DFT results

DFT-PBEsol gives an Al<sub>Ge</sub> center in GeSi<sub>5</sub> (space group P2/m, no. 10) (1 in 4) a lattice constant a of 6.707 Å, a lattice constant b of 3.858 Å, a mean distance from the doped site to its 4 nearest neighbours of 2.424 Å and a change in volume per atom of 0.464 %.

DFT-HSE06 predicts that In<sub>2</sub>AsP (space group P-4m2, no. 115) has a computed band gap of 0.67 eV.

PBEsol+D3(BJ) gives In<sub>2</sub>Ga<sub>6</sub>P<sub>6</sub>SbAs (space group P1, no. 1) (remark: doubtful: it includes the strain energy of another functional's geometry) an energy of mixing from InGa3P3As and InGa3P3Sb in the P1 structure of 2.293 meV/atom.

vdW-DF-cx predicts that the Mg<sub>2</sub>Cu<sub>2</sub>SnSb(100) surface (space group Pmn2<sub>1</sub>, no. 31) (4.3 Å film) (remark: doubtful: the k-mesh, or the interpolation on it, may be too coarse) has a work function of 3.91 eV.

PBE+D3 gives the (11-20) surface of MgSnCS (space group R3m) (5.7 Å film) an electron affinity of 3.35 eV.

DFT-PBE predicts that the full-Heusler Co<sub>2</sub>FeSi(110) surface (7.9 Å film) has a mean distance to the nearest neighbour of 2.385 Å, a distance between the film's outermost nuclei of 6.041 Å and a shortest distance between two atoms of 2.338 Å.

DFT-PBE predicts that a (100)-cut slab of MnFeB<sub>2</sub> (about 7 Å thick (on the ordered crystal's own axes), with Ru for the outermost Fe) has a density of states within about 0.2 eV of the Fermi level of 0.418 states/eV per atom, a spin polarisation near the Fermi level of -54.61 % and a largest spin moment on one atom of 3.119 μB.

r2SCAN+rVV10 predicts that the (010) surface of C54 TiGe2 (space group Fddd) (8.5 Å film) (remark: doubtful: it includes the strain energy of another functional's geometry) has a surface energy of 1.58 J/m2.

optB88-vdW predicts that TiTaO<sub>4</sub> (space group Cmmm, no. 65) has a density of states within about 0.4 eV of the Fermi level of 0.494 states/eV per atom, a spin polarisation near the Fermi level of 40.84 % and a largest spin moment on one atom of 0.447 μB.

DFT-r2SCAN predicts that a V<sub>Ge</sub><sup>×</sup> center (site 2 of 2) in Ge<sub>2</sub>InSbTe<sub>5</sub> (space group P3m1, no. 156) (36-atom cell, from the pure elements) (remark: doubtful: it includes the strain energy of another functional's geometry) has a formation energy of 0.49 eV.

LAK gives a Li<sub>i</sub><sup>×</sup> center in aluminum nitride (36-atom cell, Al-rich) (remark: doubtful: it includes the strain energy of another functional's geometry) a formation energy of 4.89 eV.

DFT-r2SCAN predicts that LiPt<sub>2</sub> (space group Fd-3m, no. 227) (remark: doubtful) has a density of states within about 0.4 eV of the Fermi level of 0.358 states/eV per atom.

r2SCAN+D3(BJ) gives an As<sub>S</sub> center in β-Zr<sub>2</sub>N<sub>2</sub>S (25% As) (remark: doubtful) a net spin moment of the cell of 0.102 μB and a largest spin moment on one atom of 0.056 μB.

SevenNet-0 (machine-learned potential) gives the orthorhombic Ca<sub>3</sub>NAs(001) surface (13.3 Å film) a surface energy of 0.60 J/m2.

PBE+D3(BJ) gives a sheet of ZrTiSe3Te (space group Pm) (1 layer) a cleavage energy of 0.50 J/m2.

LAK predicts that the lithium hydride(110) surface (space group Fm-3m, no. 225) (9.9 Å film) (remark: doubtful: it includes the strain energy of another functional's geometry) has a surface energy of 0.77 J/m2.